tetragonal AgAu2CaGa in I-4m2, No. 119 was studied in r2SCAN meta-GGA, where its density of states at the Fermi energy equals 0.34 per eV per atom.

monoclinic SnTe5Y5 in C2/m, No. 12 was studied in r2SCAN+rVV10, where its density of states at the Fermi energy equals 0.22 per eV per atom.

Within r2SCAN meta-GGA, orthorhombic InMg8Zn2 in Immm, No. 71 is found to have a density of states at the Fermi energy of 0.31 per eV per atom.

tetragonal AuNi2Zn3 in P4/mmm, No. 123 was studied in r2SCAN meta-GGA, where its density of states at the Fermi energy equals 0.36 per eV per atom.

Within r2SCAN meta-GGA, orthorhombic Nb2Ta3W3 in Immm, No. 71 is found to have a density of states at the Fermi energy of 0.85 per eV per atom.

Within r2SCAN meta-GGA, trigonal S2SnY3 in P-3m1, No. 164 is found to have a density of states at the Fermi energy of 0.60 per eV per atom.

Within r2SCAN meta-GGA, La2Pd3PtIn2 in P3m1 is found to have a density of states at the Fermi energy of 0.46 per eV per atom.

rhombohedral Fe4GaV3 in R-3m, No. 166 was studied in r2SCAN meta-GGA, where its density of states at the Fermi energy equals 0.85 per eV per atom.

Within r2SCAN+rVV10, monoclinic Ce2K3PaTe6 in C2/m, No. 12 is found to have a density of states at the Fermi energy of 0.64 per eV per atom.

rhombohedral Bi3Se4 in R-3m, No. 166 was studied in r2SCAN+rVV10, where its density of states at the Fermi energy equals 0.37 per eV per atom.

Within r2SCAN meta-GGA, Mg5Zn3 in C2/m is found to have a density of states at the Fermi energy of 0.34 per eV per atom.

tetragonal CoGa5V in P4/mmm, No. 123 was studied in r2SCAN meta-GGA, where its density of states at the Fermi energy equals 0.42 per eV per atom.

Within r2SCAN meta-GGA, tetragonal Au2CuMg2Sc2Zn in P-4m2, No. 115 is found to have a density of states at the Fermi energy of 0.52 per eV per atom.

Within r2SCAN meta-GGA, orthorhombic Co5Pt6V in Immm, No. 71 is found to have a density of states at the Fermi energy of 0.47 per eV per atom.

tetragonal HfRh2Y in P4/mmm, No. 123 was studied in r2SCAN meta-GGA, where its density of states at the Fermi energy equals 0.64 per eV per atom.

Within r2SCAN meta-GGA, tetragonal AlPd3Si4Sr2 in P-4m2, No. 115 is found to have a density of states at the Fermi energy of 0.34 per eV per atom.

Sr4Ca3Zn in P4/mmm was studied in r2SCAN meta-GGA, where its density of states at the Fermi energy equals 1.17 per eV per atom.

HoAu in Cmcm was studied in r2SCAN meta-GGA, where its density of states at the Fermi energy equals 0.65 per eV per atom.

Within r2SCAN meta-GGA, Sr7Ca in Fm-3m is found to have a density of states at the Fermi energy of 0.72 per eV per atom.

Within r2SCAN meta-GGA, rhombohedral Au6BaMg12 in R-3m, No. 166 is found to have a density of states at the Fermi energy of 0.38 per eV per atom.

Within r2SCAN meta-GGA, Sr4Pt2Zn3 in C2/m is found to have a density of states at the Fermi energy of 0.54 per eV per atom.

Within r2SCAN meta-GGA, orthorhombic IrScY in Pnma, No. 62 is found to have a density of states at the Fermi energy of 0.77 per eV per atom.

tetragonal As2Ni9Ti in P4/mmm, No. 123 was studied in r2SCAN meta-GGA, where its density of states at the Fermi energy equals 0.60 per eV per atom.

Y4ScAg3 in Pmmm was studied in r2SCAN meta-GGA, where its density of states at the Fermi energy equals 0.87 per eV per atom.